Simulation summary

With r2SCAN+rVV10//rev-vdW-DF2, we obtain for the reaction Rh(cod)(Cp)* → Rh(cyclo[CH2CH2CHCHCH2CHCHCH])(Cp)* + H* on Rh(211) precovered with 7.9 O per nm² (1.78 nm² cell, cod: 1,5-cyclooctadiene) (remark: the same calculation in rev-vdW-DF2 missed its lab check on clean surfaces' barriers; the surface itself rearranges; the layer rearranges into a higher form than its reference, and a lower one may exist; an adsorbate's ring lies on the surface, and has nearly left its metal; the barrier may be too high, as the path starts above the reactants' lowest state; the slab's lower magnetic state isn't used) an energy barrier for the surface reaction from the adsorbed initial state of 1.07 eV.